{"compound": "zinc-blende GaAs", "space_group": "F-43m", "system": "interstitial Ta, charge +2, 3 unpaired electrons", "method": "PBEsol", "onsite force constant Φii of the tantalum atom along any direction [eV/Å²]": 8.2}
{"compound": "wurtzite AlN", "system": "tantalum-for-aluminum substitution, q = +1, 1 unpaired spin", "method": "PBEsol", "remark": "from a small supercell, whose images affect the defect strongly; the force constants are rough; sensitive to a small gap between the defect's levels", "on-site force constant of Ta along the softest direction [eV/Å²]": 20.9, "Ta self-force constant in the principal direction of intermediate stiffness [eV/Å²]": 23.3, "on-site IFC of Ta (stiffest axis) [eV/Å²]": 31.0}